a-Ga-Zn-O (cation ratio Ga:Zn = 1:2), O atom (of a hydroxyl; neighbours Ga at 1.89 Å (which has 4 O), Zn at 2.03 Å (4 O); H at 0.999 Å; 1.0 Å from the defect) at interstitial H (charge +1; as a hydroxyl; nearest metals Ga at 2.4 Å, Zn at 2.4 Å, Zn at 2.5 Å, Zn at 2.9 Å and Zn at 3.0 Å) | r2SCAN with a full core hole (remark: such values missed their lab check; a learned potential made the glass; includes a lasting rearrangement of the glass) | O K-edge absorption onset shift relative to the same atom without the defect 1.15 eV | O K-edge XANES centroid shift (same atom, with defect minus without) 1.20 eV